Calculated properties

When AgInCl4 in #82 (at 3 GPa) is calculated with DFT-r2SCAN, the static εr is 5.9.
We ran DFT-PBEsol on Zr6C2B in P-31m and found that its formation energy from the elements is -0.53 eV per atom.
We ran DFT (LDA) on Ta2C in #162 and found that its density of electronic states g(E) within roughly 0.4 eV on either side of the Fermi level is 0.396 states/eV per atom.
We ran MACE-MPA-0 (machine-learned potential) on Mg2NiO3 in #71 and found that its bulk modulus K is 157 GPa.